Simulation summary

Within HISS, triclinic Sn$_4$S$_7$O in P1, No. 1 is found to have a calculated band gap of 3.37 eV.